[DFT-r2SCAN] KGa (Pnma), r2SCAN structure, axes b < c < a: resistivity–mean free path product for transport along a, constant-λ approximation = 462 ×10⁻¹⁶ Ω m², b-axis ρ₀λ figure of merit in the constant-mean-free-path approximation = 19.0 ×10⁻¹⁶ Ω m², resistivity–mean free path product for transport along c, constant-λ approximation = 396 ×10⁻¹⁶ Ω m², ρ_0λ from the directionally averaged conductivity in the constant-mean-free-path approximation = 52.4 ×10⁻¹⁶ Ω m²
[DFT-PBEsol] La₃V₂N₆ (I4/mmm, #139), r2SCAN structure: resistivity–mean free path product for transport along a, constant-λ approximation = 21.0 ×10⁻¹⁶ Ω m², resistivity–mean free path product for transport along c, constant-λ approximation = 171 ×10⁻¹⁶ Ω m², ρ_0λ from the directionally averaged conductivity in the constant-mean-free-path approximation = 29.6 ×10⁻¹⁶ Ω m²
[DFT-HSE06] Heusler Ni₂CuSn, r2SCAN structure (remark: the lattice has imaginary phonons at 295 K in one or more functionals): product of bulk resistivity and electron mean free path, ρ₀λ, for constant mean free path = 7.09 ×10⁻¹⁶ Ω m²
[DFT-HSE06] Al (Fm-3m) (remark: not checked against measurements): product of bulk resistivity and electron mean free path, ρ₀λ, for constant mean free path = 5.20 ×10⁻¹⁶ Ω m²
[DFT-PBEsol] TaRhP (Pnma, #62), r2SCAN structure, axes b < a < c: resistivity–mean free path product for transport along a, constant-λ approximation = 16.4 ×10⁻¹⁶ Ω m², b-axis ρ₀λ figure of merit in the constant-mean-free-path approximation = 15.0 ×10⁻¹⁶ Ω m², resistivity–mean free path product for transport along c, constant-λ approximation = 14.9 ×10⁻¹⁶ Ω m², ρ_0λ from the directionally averaged conductivity in the constant-mean-free-path approximation = 15.4 ×10⁻¹⁶ Ω m²
[RPBE] L21 Ni₂ScAl (remark: not checked against measurements): product of bulk resistivity and electron mean free path, ρ₀λ, for constant mean free path = 9.13 ×10⁻¹⁶ Ω m²
[DFT-PBEsol] CaRu2As2 (I4/mmm), r2SCAN structure: resistivity–mean free path product for transport along a, constant-λ approximation = 25.6 ×10⁻¹⁶ Ω m², resistivity–mean free path product for transport along c, constant-λ approximation = 14.9 ×10⁻¹⁶ Ω m², ρ_0λ from the directionally averaged conductivity in the constant-mean-free-path approximation = 20.6 ×10⁻¹⁶ Ω m²
[r2SCAN+SOC] Heusler Ni₂TaAl (remark: not checked against measurements; the lattice has imaginary phonons at 295 K in one or more functionals): product of bulk resistivity and electron mean free path, ρ₀λ, for constant mean free path = 12.0 ×10⁻¹⁶ Ω m²
[DFT-HSE06] Lu₅Si₃ (P6₃/mcm, #193), r2SCAN structure: resistivity–mean free path product for transport along a, constant-λ approximation = 40.2 ×10⁻¹⁶ Ω m², resistivity–mean free path product for transport along c, constant-λ approximation = 30.2 ×10⁻¹⁶ Ω m², ρ_0λ from the directionally averaged conductivity in the constant-mean-free-path approximation = 36.2 ×10⁻¹⁶ Ω m²
[r2SCAN+SOC] YZnGa (P6₃/mmc, #194), r2SCAN structure: resistivity–mean free path product for transport along a, constant-λ approximation = 17.7 ×10⁻¹⁶ Ω m², resistivity–mean free path product for transport along c, constant-λ approximation = 27.8 ×10⁻¹⁶ Ω m², ρ_0λ from the directionally averaged conductivity in the constant-mean-free-path approximation = 20.1 ×10⁻¹⁶ Ω m²
[DFT-HSE06] Pt₂CuIn (P4/mmm, #123) (remark: not checked against measurements): resistivity–mean free path product for transport along a, constant-λ approximation = 16.5 ×10⁻¹⁶ Ω m², resistivity–mean free path product for transport along c, constant-λ approximation = 10.2 ×10⁻¹⁶ Ω m², ρλ averaged over directions at constant λ = 13.7 ×10⁻¹⁶ Ω m²
[r2SCAN+SOC] CrB-type strontium monogermanide (Cmcm, #63), r2SCAN structure, axes c < a < b: resistivity–mean free path product for transport along a, constant-λ approximation = 42.6 ×10⁻¹⁶ Ω m², b-axis ρ₀λ figure of merit in the constant-mean-free-path approximation = 93.9 ×10⁻¹⁶ Ω m², resistivity–mean free path product for transport along c, constant-λ approximation = 26.0 ×10⁻¹⁶ Ω m², ρ_0λ from the directionally averaged conductivity in the constant-mean-free-path approximation = 41.3 ×10⁻¹⁶ Ω m²